Computed values

## Zr5CrSb2 (I4/mcm)
DFT (r2SCAN) results
net magnetic moment μ: 0.0 μ_B/atom

## monoclinic FeAlTiO₅ (C2/m)
r2SCAN+U results
net magnetic moment μ: 0.0 μ_B/atom

## ZnGaPS (R3m)
r2SCAN+rVV10 results
net magnetic moment μ: 0.0 μ_B/atom

## triclinic HfTiO₄ (P1̄)
r2SCAN+U results
net magnetic moment μ: 0.0 μ_B/atom

## C15 LaPt₂ (Fd3̄m)
DFT (r2SCAN) results
net magnetic moment μ: 0.0 μ_B/atom

## rhombohedral LiAgF₂ (R3̄m)
r2SCAN+rVV10 results
net magnetic moment μ: 0.0 μ_B/atom

## triclinic Gd(C₆H₄O₃N)(SO₄)·2H₂O (P1̄)
r2SCAN+rVV10 results
remark: the magnetic order is undecided
net magnetic moment μ: 0.3 μ_B/atom

## rhombohedral Nd₆SbO₁₂ (R3̄)
DFT (r2SCAN) results
remark: 4f moments left out
net magnetic moment μ: 0.1 μ_B/atom

## monoclinic Li₂Mn₄N₃ (P2₁/c)
DFT (r2SCAN) results
net magnetic moment μ: 0.0 μ_B/atom

## monoclinic SrCaYRuO₆ (Pc)
DFT (r2SCAN) results
net magnetic moment μ: 0.0 μ_B/atom

## Ho2Au3 (I4/mmm)
DFT (r2SCAN) results
remark: 4f moments left out
net magnetic moment μ: 0.0 μ_B/atom

## CuSc5S8 (F-43m)
hybrid DFT (HSE06) results
net magnetic moment μ: 0.0 μ_B/atom

## clinometaborite (HBO₂)
r2SCAN+rVV10 results
net magnetic moment μ: 0.0 μ_B/atom

## tetragonal CdBeGe₂N₄ (I4̄)
DFT (r2SCAN) results
net magnetic moment μ: 0.0 μ_B/atom

## hexagonal NaNbO₂ (P6₃/mmc)
r2SCAN+rVV10 results
net magnetic moment μ: 0.0 μ_B/atom

## orthorhombic SrMg₅Hg₂ (Immm)
DFT (r2SCAN) results
net magnetic moment μ: 0.0 μ_B/atom

## monoclinic Zn₄Si₂O₇(OH)₂ (Cm)
DFT (r2SCAN) results
net magnetic moment μ: 0.0 μ_B/atom

## LaBi3Ni4O12 (P1)
r2SCANh results
net magnetic moment μ: 0.2 μ_B/atom

## monoclinic Li₃CuV₄O₁₂ (C2)
DFT (r2SCAN) results
net magnetic moment μ: 0.0 μ_B/atom

## hexagonal AlNb₃O₉ (P6̄c2)
DFT (r2SCAN) results
net magnetic moment μ: 0.0 μ_B/atom

## rhombohedral Th₂IrAu (R3̄m)
DFT (r2SCAN) results
net magnetic moment μ: 0.0 μ_B/atom

## triclinic Li₅Mn₆O₁₂ (P1)
hybrid DFT (HSE06) results
net magnetic moment μ: 0.0 μ_B/atom

## tetragonal NiRh₃ (I4/mmm)
DFT (r2SCAN) results
net magnetic moment μ: 0.4 μ_B/atom

## MnP-type PdSn
DFT (r2SCAN) results
net magnetic moment μ: 0.0 μ_B/atom